revPBE gives a nanosheet of ZrSnTe4 a work function φ of 5.19 eV. PET-OMAD-S (machine-learned potential) predicts that RuPt2Ni in P4/mmm (-1.2% strain applied along the [110] axis) has a cell volume per atom of 13.4 Å^3/atom. PET-OMat-S (machine-learned potential) gives InGa2Al3P6 in Pm ((010) in-plane biaxial strain of +0.5%) a cell volume per atom of 21.8 Å^3/atom. LDA gives TlCuMnN2 in P-4m2 an average DOS within approximately ±0.2 eV of the Fermi level of 0.631 states/eV per atom, a spin polarization near EF of 36.86 % and a largest on-site spin moment of 1.517 μ_B. r2SCAN gives WGeSi in I4mm (pressure: 6 GPa) a ΔV/V of -2.661 %. SevenNet-l3i5 (machine-learned potential) predicts that Ti2TaNi2PdGe3 in Amm2 ((001) in-plane biaxial strain of +1.5%) has a ΔE vs. the undeformed cell of 4.777 meV per atom and an average in-plane stress (σxx + σyy)/2 (tensile > 0) of 3.389 GPa. PBE gives Ni6BGa2 in P-62m (on the lattice of Ni6BSi2) an average distance from each atom to its closest neighbor of 2.212 angstrom and a ⟨dNN⟩ (Ga site, 9-fold coordination) of 2.393 angstrom. r2SCAN predicts that Ti9Nb in P-6m2 has a length of lattice vector a of 2.928 angstrom, a c of 23.45 angstrom, a density of 4.994 g cm⁻³, an average distance from each atom to its closest neighbor of 2.867 angstrom, a minimum distance from Nb to its nearest neighbors of 2.928 angstrom and a distance from niobium to the furthest atom in its first coordination sphere of 2.970 angstrom. r2SCAN gives V2WMoTe8 in P-6m2 (remark: doubtful: it includes the strain energy of another functional's geometry) an enthalpy of formation of -0.31 eV/atom. PBEsol predicts that Ag2HgSiTe4 in I-42m has a G_Hill of 14.69 GPa, an E_Hill of 40.03 GPa, a second-order elastic constant C11 of 61.00 GPa, a second-order elastic constant C12 of 41.20 GPa, a second-order elastic constant C13 of 43.26 GPa and a second-order elastic constant C33 of 58.89 GPa. GW (G0W0@PBE) gives GaAl2P2As in P3m1 a theoretical direct gap Eg,dir of 2.204 eV. PBE predicts that MgHgZn2O4 in P3m1 ([0001]–[1-100] shear strain: +2.25%) has a lowest q = 0 optical phonon frequency ν_opt (minus sign if imaginary) of 24.25 cm^-1.